Simulation summary

Q: What does TASK give for near-interface oxygen vacancy in a-SiO₂/a-InGaZnO₄, structural model 2 (4.4 Å from interface 2 in a-SiO₂, coordinated by 2 Si) (remark: one site in one model; a metastable level in HSE06; the same calculation in HSE06 missed its lab check)?
A: The transition level above valence band of amorphous InGaZnO4 (+2/+1) is 1.79 eV.